Calculated properties

| crystal | space group | case | theory | remark | surface energy [J/m2] |
|---|---|---|---|---|---|
| triclinic Bi₃TaO₇ | P1̄, No. 2 | (1̄22) face | r2SCAN+rVV10 | perhaps lowered by a distortion | 0.71 |